- amorphous oxide with a metal composition of In:Ga:Zn = 1:3:6, O atom (bonded to 1 Ga and 3 Zn at 1.94 to 2.22 Å), defect-free, melt-quenched sample 5: LAK on r²SCAN geometries (remark: such values missed their lab check; a learned potential made the glass) quadrupole coupling C_Q of ¹⁷O 3.11 MHz
- antipolar orthorhombic Pbca HfO2 with a gadolinium cation fraction of 6.25% and a compensating oxygen-vacancy concentration of 1.56% of O sites, polar-phase (111) in-plane lattice, ε∥ = -2%, this phase in its lowest-energy epitaxial orientation, single quasirandom Hf30Gd2O63 supercell: GGA-PBEsol (remark: not checked against measurements) energy relative to the polar Pca21 film -11.8 meV per formula unit
- NH2NH on NH/Mo(321) at a precoverage of 12.6 NH/nm², slab area 1.11 × 10⁻¹⁴ cm² per cell: rev-vdW-DF2 net Bader charge on the adsorbate -0.46 e, work function change on adsorption -0.03 eV, highest harmonic wavenumber of the adsorbate 3396 cm-1
- gas-phase ligand exchange between MoO2(CH3)Br and Al(CH3)3 to form MoO2(CH3)2 and Al(CH3)2Br: transition-state theory with Eckart tunneling on PBE0-D3(BJ)//ωB97X-D3(BJ) (remark: not checked against measurements; a lower saddle may exist; overstated, as the saddle lies below the reactants) log10 of the rate constant in cm³ molecule⁻¹ s⁻¹ (100 °C, high-pressure limit) -10.8, log10 of the rate constant in cm³ molecule⁻¹ s⁻¹ (200 °C, high-pressure limit) -11.9, log10 of the rate constant in cm³ molecule⁻¹ s⁻¹ (300 °C, high-pressure limit) -12.6, log10 of the rate constant in cm³ molecule⁻¹ s⁻¹ (400 °C, high-pressure limit) -13.1
- MoO2Cl2 adsorbed at bare 4H-SiC (11-20), adsorbed as the whole molecule, 0.93 per square nanometre: rev-vdW-DF2//r²SCAN+rVV10 (remark: the same calculation in r2SCAN+rVV10 missed its lab check; partly dissociated, with a bond stretched by over 18%) adsorption energy (negative if bound) -4.34 eV
- NbCl5* → NbCl4* + Cl* on I-precovered, Si-terminated NbSi2(10-12) (5.2 I/nm²), slab area 1.53 × 10⁻¹⁴ cm² per cell: optB88-vdW//rev-vdW-DF2 (remark: the same calculation in rev-vdW-DF2 missed its lab check on clean surfaces' barriers; only an estimate, as no saddle converged; it binds differently on the clean surface) energy of the transition state less that on the clean surface, both relative to the gas 1.47 eV
- the reaction Ta(HN(CH3)2)(NH)* → Ta(NH)* + HN(CH3)2* on N-terminated ε-TaN(10-11): r²SCAN+rVV10//rev-vdW-DF2 (remark: the same calculation in rev-vdW-DF2 missed its lab check) activation barrier from the adsorbed reactant 0.87 eV
- reactant complex of the gas-phase protolysis Si(CH3)2(N(CH3)2)(OH) + H2O → Si(CH3)(N(CH3)2)(OH)2 + CH4, spin multiplicity 1: ωB97X-D3(BJ) entropy at 298 K and 1 bar relative to the separated reactants -141.4 J/(mol K), total Hirshfeld charge on the first reactant's atoms 0.02 e
- Ge(110), with one H on each top Ge atom, etch step (*Ge)(*GeH)2GeH + H2(g) → (*GeH)2GeH2 + *GeH (H2 breaking the Ge-Ge back bond), 1.36 nm² cell: r²SCAN+rVV10 Ge-H distance at the transition state (a bond that the reaction forms, shorter of two) 1.93 Å, Ge-H distance at the transition state (a bond that the reaction forms, longer of two) 2.36 Å, H-H distance at the transition state (a bond that the reaction breaks) 0.82 Å, Ge-Ge distance at the transition state (a bond that the reaction breaks) 3.46 Å, lower bound on the transition state's imaginary frequency 606 cm-1
- bare rutile GeO2(110), ordered monolayer of the thiol C8H18S (R-SH → RS* + H*, R = octyl, H* on a surface anion): r²SCAN+rVV10 on rev-vdW-DF2 geometries (remark: not checked against measurements; sensitive to the slab's thickness; a small difference, which magnifies errors) reaction energy per added molecule (on going from 2.80 to 3.74 per nm², negative if favourable) -1.4 eV
- HZO [Pc, no. 7], F–W complex (F_{O}–W_{Hf}), polar orthorhombic phase, Hf and Zr in alternate (001) planes, charge +1, spin 1, on the O site with 2 Hf and 1 Zr at a mean 2.11 Å, about C1 symmetry, nucleus: Zr with 7 O at 2.03 to 2.29 Å, 3.38 Å from the atom with the most spin: DD-PBE0 on HSE06 geometries (remark: hardly checked against measurements for such a metal; the isotropic part is numerically unsure by about 3 MHz; the isotropic part lacks core polarization) isotropic ⁹¹Zr hyperfine coupling a -8.15 MHz
- Si0.5Ge0.5(100)-(2×1), with one H on each dimer atom, etch step (*Ge)2(*SiH)Ge• + COF2(g) → (*Ge)2(*SiH)GeF + COF(g) (the dangling bond taking F from COF2), 1.22 nm² cell: RPBE//r²SCAN+rVV10 (remark: not checked against measurements; one random arrangement of the alloy) adsorption energy before reaction (negative if bound) 0.18 eV, reaction energy (from the separated reactants to the separated products) 0.44 eV, reaction energy (from the separated reactants to the adsorbed products, before desorption) 0.64 eV, desorption energy of the gaseous product -0.20 eV
- hydroxylated bixbyite Y2O3(111), with 3.1 bridging OH per nm², surface Y atom (bonded to 5 O, and to O of the adsorbate; 1.3 Å below the adsorbate-free surface's top heavy atom) beside the adsorbed product of the step OH* + CF3COOH → O2CCF3* + H2O, coverage 0.52 per nm²: r²SCAN+rVV10 (remark: the product may have lower forms) shortest bond length Y-O 2.17 Å, longest bond length Y-O 2.38 Å, bond length Y-O (to the adsorbate) 2.40 Å
- amorphous HfO2 with 6.7 F atoms/nm², C atom (bonded to 2 C and O) of intact adsorbed hexafluoroacetylacetone (enol), adsorbed at an areal density of 0.84/nm²: HSE06 ΔSCF on r²SCAN+rVV10 geometries (remark: its lab check passed, but had no case like this; one small patch, and a learned potential made the glass; the surface is metastable, as it has a lower form; a bond of the surface opens) core-level C 1s binding energy (from the vacuum level of the adsorbate-free surface, calibrated to one measured line) 292.93 eV
- Si–Si bond oxidation by H2O2 in water (SiF3-Si(SiH3)2GeH3 cluster model of SiGe), 3 additional explicit water molecules, 1 M etchant, stepwise oxidation: ωB97M-V/SMD//B3LYP-D4 (remark: this method missed its lab check) gas-phase electronic part of the Gibbs energy barrier at 25 °C -17.2 kJ/mol, continuum solvation part of the Gibbs energy barrier at 25 °C 17.0 kJ/mol, zero-point part of the Gibbs energy barrier at 25 °C 0.8 kJ/mol, thermal enthalpy part of the Gibbs energy barrier at 25 °C -2.0 kJ/mol, entropic (-TΔS) part of the Gibbs energy barrier at 25 °C 59.9 kJ/mol
- InSb(110) clean surface, reaction CBr4(g) → CBr3* + Br* (dissociative adsorption; CBr3 goes to the Sb atom and Br to the In atom) at two bonded surface atoms (bare In and bare Sb), slab model with a 1.80 nm² lateral cell: transition-state theory on rev-vdW-DF2//r²SCAN+rVV10 (remark: r2SCAN+rVV10 missed its lab check on barriers; its electronic state is in doubt) log10 of the rate of crossing the barrier in s⁻¹ (from the gas at 1 Torr, per free site, 300 °C) 2.6, log10 of the rate of crossing the barrier in s⁻¹ (from the gas at 1 Torr, per free site, 400 °C) 2.6, log10 of the rate of crossing the barrier in s⁻¹ (from the gas at 1 Torr, per free site, 500 °C) 2.6, log10 of the rate constant of crossing the barrier in s⁻¹ (from an intermediate, 300 °C) 7.0, log10 of the rate constant of crossing the barrier in s⁻¹ (from an intermediate, 400 °C) 7.8, log10 of the rate constant of crossing the barrier in s⁻¹ (from an intermediate, 500 °C) 8.4
- extra Au atom in FSG dielectric (SiOF) (7% F), total charge +2, EF halfway between the band edges, sample mean over cells with the metal at each cell's lowest-energy site: r2SCAN meta-GGA (remark: not checked against measurements; the glass is a bond-switching model) solution energy (against bulk Au) 7.27 eV, solution energy (against a free Au atom) 3.85 eV
- zinc-blende GaAs [F-43m], interstitial Sb, in the lowest form on its migration path: GGA-PBEsol (remark: a rival form or path lies close; the same calculation in r2SCAN missed its lab check) relaxation volume (charge +1, Fermi level at the valence band top) 38.5 Å³, relaxation volume (charge +1, Fermi level at the conduction band bottom) 55.6 Å³
- α-cristobalite SiO2(101) surface with 4.9 single silanol groups per nm², band of the Si-O stretch of OH bonded to Si (mixed with the bend of OH bonded to Si; motion of the slab's own bonds; the lower in wavenumber of 2 such; 2 modes per cell) at the reacting site before the step O-H* + Ir(MeCp)(chd) → O-Ir(chd)* + MeCpH (chd = 1,3-cyclohexadiene), computational cell 1.6 nm² in area: r²SCAN+rVV10 (remark: not checked against measurements) infrared intensity (per cell, field normal to the surface) 230 km/mol
- amorphous oxide with a metal composition of In:Ga:Zn = 5:1:3, Ga atom (neighbours O at 1.79, 1.82 and 1.89 Å; nearest metal Zn at 3.14 Å; 2.32 Å from the defect) with the most spin in its sphere at an O vacancy holding one H (charge 0; as H on metal; the missing O was bonded to 1 Ga and 2 Zn; nearest metals Zn at 1.6 Å, Zn at 2.0 Å, Ga at 2.3 Å, In at 3.1 Å and Ga at 3.4 Å): r2SCAN meta-GGA (remark: not checked against measurements; a learned potential made the glass; it may ionize in a larger cell; this method's Ga and In couplings were 30 to 70% too small in two measured radicals; the isotropic part lacks core polarization; this form is never the stable one in HSE06) isotropic ⁶⁹Ga hyperfine coupling 1261 MHz, principal ⁶⁹Ga hyperfine value (smallest in size) 1208 MHz, principal ⁶⁹Ga hyperfine value (middle in size) 1212 MHz, principal ⁶⁹Ga hyperfine value (largest in size) 1363 MHz
- amorphous ternary oxide containing indium and zinc in a mole ratio of 1 to 2, O atom (bonded to 1 In and 3 Zn at 1.96 to 2.20 Å), defect-free, melt-quenched sample 4: LAK on r²SCAN geometries (remark: such values missed their lab check; a learned potential made the glass) quadrupole coupling C_Q of ¹⁷O -2.19 MHz
- LiF(100), reaction Li(acnac)* → Li vacancy + Li(acnac)(g) (acnac = 4-iminopent-2-en-2-olate) at a top Li atom (originally bonded to 5 F), 1.18 nm² cell: ωB97M-V//r²SCAN+rVV10 (remark: not checked against measurements) desorption energy of the etch product 2.39 eV
- interstitial sulfur impurity just beneath the (110) face of rhodium, 1.6 S nm⁻², minimum-energy subsurface site no deeper than 2.15 Å: rev-vdW-DF2 (remark: a host atom moved far off its site) height of S above the clean surface's top atoms -1.76 Å, distance from S to the nearest Rh 2.12 Å, Bader charge of S -0.15 e
- GaAl7N8 [Cm], Bi on Al's site, an ordered alloy, on the 4b site with 4 N neighbours at a mean 1.89 Å: r²SCAN with HSE06 band edges (remark: spin-orbit coupling matters here, and is left out; the host's gap may be too narrow) transition level above valence band (+2/+1) 1.76 eV, transition level below conduction band (+2/+1) 3.47 eV, transition level above valence band (+1/0) 2.58 eV, transition level below conduction band (+1/0) 2.64 eV, transition level above valence band (0/-1) 4.84 eV, transition level below conduction band (0/-1) 0.39 eV